First-principles data

Calculations on SrCaF4 (space group R-3m) (-1.5% biaxial strain in the (0001) plane) with PET-OMAD-S (machine-learned potential) yield an atomic volume of 14.3 Å3/atom. With optB88-vdW, we obtain for SnPb4Si (space group P3m1) (at 4.5 GPa) a density of states N(E) averaged over approximately EF ± 0.4 eV of 0.227 states/eV per atom.